With SCAN, we obtain for Ga2TeS [R3m] (remark: doubtful: it includes the strain energy of another functional's geometry) a formation energy from the elements of -0.49 eV/atom.
With PBEsol, we obtain for AlGaInP3(010) surface [Imm2] (thickness t = 4.0 Å) an avg. NN distance rNN of 2.329 Å, a film thickness (nucleus to nucleus) of 3.115 Å and a smallest interatomic separation of 2.281 Å.
Calculations on neutral antisite Ti on the Hf sublattice (Ti_Hf) in TiHf3N4 [Pm-3m] (32-atom supercell, referenced to the pure elements) with PET-OMat-S (machine-learned potential) yield an E_form of 0.11 eV.
Calculations on Pd2LaSb2(100) surface [P4/nmm] (thickness t = 4.6 Å) with PET-OMAD-S (machine-learned potential) yield an E_surf of 0.67 J m-2.
Calculations on a (110) film of boron nitride (~8 Å thick) with HSE06 yield a valence band maximum below the vacuum level of 7.51 eV.
Calculations on a neutral Hg vacancy (V_Hg) (next to 1 S and 3 Se) in Zn3Hg2S2Se3 [Cm] (30-atom supercell, referenced to the pure elements) with PBE (remark: doubtful: it includes the strain energy of another functional's geometry) yield an E_form of 0.68 eV.
With PBEsol, we obtain for CrTiSb2(11-20) surface [P-3m1] (thickness t = 8.1 Å) an E_surf of 1.36 J m-2.
Calculations on the (010) surface of HfCoNiSi2 [C2/m] (3.7 Å film) with r2SCAN yield an E_surf of 2.33 J m-2.
With PBE+D3(BJ), we obtain for a Sb substitutional on Sn (Sb_Sn) in Sn2TiSe6 [P-3m1] (sublattice concentration 1/8) a ΔE_sub of 0.67 eV.
Calculations on a Pt substitutional on Ir (Pt_Ir) in C15 Ir2Sc [Fd-3m] (25% Pt-doped) with PBE yield a lattice parameter along the a axis of 7.428 Å, an average bond length at the dopant site (6 nearest neighbors) of 2.625 Å and a relative change in mean atomic volume of 0.979 %.
With AM05, we obtain for a neutral Be vacancy (V_Be) in tetragonal beryllium sulfate (30-atom supercell, referenced to the pure elements) (remark: doubtful: it includes the strain energy of another functional's geometry) an E_form of 9.27 eV.
With PBEsol, we obtain for a Cr substitutional on Re (Cr_Re) in ReTi2B2 [P4/mbm] (sublattice concentration 1/6) a lattice parameter along the a axis of 5.886 Å, a cell length c of 3.132 Å, an average bond length at the dopant site (12 nearest neighbors) of 2.559 Å and a relative change in mean atomic volume of -0.739 %.
With PBE, we obtain for MnCdTe2(10-10) surface [P-3m1] (thickness t = 7.3 Å) (remark: not the ground state) a density of states within about 0.2 eV of the Fermi energy of 0.367 states/eV per atom, a spin polarization near the Fermi level of -15.22 % and a largest atomic spin magnetic moment of 4.140 Bohr magnetons.
Calculations on Pb substituting for Al in CoAl3 [Pm-3m] (1 in 24) with revPBE (remark: doubtful: it includes the strain energy of another functional's geometry) yield a ΔE_sub of 2.73 eV.
With TPSS, we obtain for Ni9PtFe2 [P4/mmm] a density of states within about 0.4 eV of the Fermi energy of 0.997 states/eV per atom, a spin polarization near the Fermi level of -52.71 % and a largest atomic spin magnetic moment of 2.850 Bohr magnetons.
With PET-OMat-S (machine-learned potential), we obtain for Pb2Si3C5 [C2] (remark: without LO-TO splitting) a highest-frequency Γ mode without LO–TO splitting of 795 cm^-1.